AgLiO (Pmmm), at 2.5 GPa
functional: GGA-PBE
density of states within about 0.4 eV of the Fermi energy: 0.117 states/eV per atom

tetragonal Pb₂ZrTiO₆ (lead zirconium titanium oxide) (P4mm, #99), -3% (100) biaxial strain
functional: rev-vdW-DF2
computed smallest valence-to-conduction band gap at the same k-point: 2.409 eV

hexagonal BiNbC₂ (bismuth niobium carbide) (P6₃mc, #186), pressure: 1 GPa
functional: PBE+D3(BJ)
ΔV/V0: -1.867 %

orthorhombic intermetallic EuCd₂Ag₃ (Cmmm, #65)
functional: SevenNet-0 (machine-learned potential)
incompressibility: 61 GPa

cubic Ag₆AsPO₈ (P23, #195), pressure: 16 GPa
functional: SCAN
remark: doubtful
density of states within about 0.4 eV of the Fermi energy: 0.044 states/eV per atom

trigonal Ta₅ZrCN₅ (P3m1, #156)
functional: GGA-PBEsol
E_form: -1.23 eV atom⁻¹

cubic CsLiTa₂O₆ (cesium lithium tantalum oxide) (Fm3̄m, #225)
functional: SevenNet-l3i5 (machine-learned potential)
lowest Γ-point phonon frequency excluding acoustic modes (imaginary reported as negative): -195.4 cm^-1

TaW2 (Fmmm), -0.75% biaxial strain in the (001) plane
functional: SevenNet-0 (machine-learned potential)
mean atomic volume: 16.8 A^3/atom

cubic In (Im3̄m, #229)
functional: GGA-PBEsol
remark: doubtful: the k-mesh, or the interpolation on it, may be too coarse
density of states within about 0.2 eV of the Fermi energy: 0.474 states/eV per atom
average vF: 14.33 10⁵ m/s

tetragonal SnCs₂BrClI₄ (I4mm, #107), -1.5% (001) biaxial strain
functional: GGA-PBEsol
remark: doubtful: the gap is so narrow that the bands may be crossed or inverted
computed smallest valence-to-conduction band gap at the same k-point: 0.075 eV

hexagonal VTaC₂ (vanadium tantalum carbide) (P6̄, #174), pressure: 15 GPa
functional: GGA-PBEsol
ΔV/V0: -5.332 %

Mg3ZnO4 (Pmm2), +1.5% biaxial strain in the (010) plane, other dimensions held
functional: PET-OMat-S (machine-learned potential)
ΔE vs. the undeformed cell: 4.501 meV atom⁻¹
average of the two in-plane principal stresses (tension taken as positive): 4.010 GPa